First-principles data

Calculations on the gas-phase dissociation BHF2⁺ (much stretched) → BHF⁺ + F with ωB97M-V//ωB97X-D3(BJ) (remark: not checked against measurements; DFT may falsely share the charge between the ion's pieces) yield a dissociation energy at 0 K of 2.33 eV.